Task: estimate the LAK on r2SCAN geometries result for a Ga atom (neighbours O at 1.83, 1.87, 1.88 and 2.34 Å; H at 1.69 Å; nearest metal Ga at 2.93 Å; 1.69 Å from the defect) at an O vacancy holding one H (charge +1; as H on metal; the missing O was bonded to 1 In, 1 Ga and 2 Zn; nearest metals Ga at 1.9 Å, Zn at 2.0 Å, In at 2.3 Å, Zn at 2.6 Å and Ga at 3.5 Å) in amorphous InGaZnO4 of low density (5.53 g/cm³) (remark: such values missed their lab check; a learned potential made the glass).
Answer: quadrupole coupling C_Q of ⁷¹Ga 20.3 MHz and field-gradient asymmetry η 0.53

Q: What does r2SCAN on r2SCAN+rVV10 geometries give for the adsorbed product of the step O-H* + HfCl4 → O-HfCl3* + HCl on SiO$_{2}$ (amorphous, dried, strained and exposed Si, free OH: 1.4/nm²) (adsorbed at a surface density of 0.69 × 10¹⁴ per cm²) (remark: one small patch, and a learned potential made the glass; the surface is metastable, as it has a lower form; the product may have lower forms)?
A: The shift of the vacuum level by the adsorbate (relative to the adsorbate-free surface) is 0.09 eV.

Q: What does r2SCAN+rVV10 give for AsH3 adsorbed on bare Si(100), with buckled dimers (p(2×2)) (coverage 0.85 per nm², reacted: split into AsH2 (on Si) and H (on Si), 1 As-H bond opened) (remark: this method missed its lab check; other products may be lower)?
A: The reactive adsorption energy from the gas (negative if exothermic) is -2.23 eV.